Simulation summary

compound, system, theory, remark, result
bare wurtzite ZnO(10-10), "I atom (bonded to 2 Zn of the surface) of reacted SiH2I2 (split into H2ISi (on O and Zn) and I (on Zn)), coverage 0.75 per nm²", HSE06 ΔSCF on r²SCAN+rVV10 geometries, not checked against measurements; other products may be lower, core-level I 3d5/2 binding-energy shift (relative to I bonded to Si in gaseous SiH2I2) -1.69 eV
"clean (010) face of orthorhombic NiSi (Pnma, shortest axis b)", "I atom (bonded to H, and to Ni of the surface) of intact adsorbed HI, coverage = 0.89/nm2", r²SCAN ΔSCF on r²SCAN+rVV10 geometries, "not checked against measurements; the thin slab distorts; the surface is metastable, as it has a lower form; at best metastable, as a reacted form is lower", "core-level I 3d5/2 binding-energy shift (relative to I bonded to H in gaseous HI, after adding the adsorbate-free surface's work function) -1.94 eV; initial-state part of the I 3d5/2 shift (relative to I bonded to H in gaseous HI, after adding the adsorbate-free surface's work function) 1.17 eV; final-state (screening) part of the I 3d5/2 shift (relative to I bonded to H in gaseous HI, after adding the adsorbate-free surface's work function) -3.11 eV"
clean InP(110), "I atom (in H2ISi; bonded to Si, and to In of the surface) of reacted SiH2I2 (split into H2ISi (on In and P) and I (on In)), coverage = 0.68/nm2", HSE06 ΔSCF on r²SCAN+rVV10 geometries, not checked against measurements; other products may be lower, core-level I 3d5/2 binding-energy shift (relative to I bonded to Si in gaseous SiH2I2) -1.18 eV
"Cl/Si(100)-(2×1) (1 ML, one Cl per dimer atom)", "I atom (in I3Ti; bonded to Ti; one of 3 alike) of reacted TiI4 (split into ClI3Ti (with Cl from the slab, with no bond to the surface) and I (on Si)), coverage = 0.85/nm2", HSE06 ΔSCF on r²SCAN+rVV10 geometries, "not checked against measurements; other products may be lower; less sure, as electrons probably drifted into a level that the hole pulls down", core-level I 3d5/2 binding-energy shift (relative to I bonded to Ti in gaseous titanium tetraiodide) -0.70 eV
bare C54-TiSi2(001), "I atom (bonded to Ti of the surface; one of 4 alike) of reacted SiI4 (split into Si (on Si and Ti) and 4 × I (on Ti)), coverage 0.64 per nm²", PBEsol ΔSCF on r²SCAN+rVV10 geometries, "not checked against measurements; the thin slab distorts; the surface is metastable, as it has a lower form; other products may be lower", "core-level I 3d5/2 binding-energy shift (relative to I bonded to Si in gaseous SiI4, after adding the adsorbate-free surface's work function) -3.79 eV"
non-crystalline SiO2 carrying 4.1 OH per nm² of surface, "I atom (in I2Si; bonded to Si; one of 2 alike) of the adsorbed product of the step O-H* + O-SiI3* → (O)2SiI2* + HI (earlier: SiI4 binds at O-H and loses I as HI), coverage = 0.69/nm2", PBEsol ΔSCF on r²SCAN+rVV10 geometries, "not checked against measurements; one small patch, and a learned potential made the glass; the surface is metastable, as it has a lower form; the product may have lower forms", core-level I 3d5/2 binding-energy shift (relative to I bonded to Si in gaseous SiI4) -0.30 eV
uncovered (111) face of CoSi2 with a terminal silicon–cobalt–silicon trilayer, "I atom (in I3Ti; bonded to Ti) of reacted TiI4 (split into I3Ti (on Co and Si) and I (on Co and Si)), coverage = 0.91/nm2", r²SCAN ΔSCF on r²SCAN+rVV10 geometries, not checked against measurements; other products may be lower, "core-level I 3d5/2 binding-energy shift (relative to I bonded to Ti in gaseous titanium tetraiodide, after adding the adsorbate-free surface's work function) -2.23 eV; initial-state part of the I 3d5/2 shift (relative to I bonded to Ti in gaseous titanium tetraiodide, after adding the adsorbate-free surface's work function) -0.33 eV; final-state (screening) part of the I 3d5/2 shift (relative to I bonded to Ti in gaseous titanium tetraiodide, after adding the adsorbate-free surface's work function) -1.90 eV"
bare Al(111), "I atom (bonded to Si, and to Al of the surface; one of 2 alike) of intact adsorbed SiH2I2, coverage 0.91 per nm²", r²SCAN ΔSCF on r²SCAN+rVV10 geometries, not checked against measurements, "core-level I 3d5/2 binding-energy shift (relative to I bonded to Si in gaseous SiH2I2, after adding the adsorbate-free surface's work function) -3.15 eV; initial-state part of the I 3d5/2 shift (relative to I bonded to Si in gaseous SiH2I2, after adding the adsorbate-free surface's work function) -0.56 eV; final-state (screening) part of the I 3d5/2 shift (relative to I bonded to Si in gaseous SiH2I2, after adding the adsorbate-free surface's work function) -2.59 eV"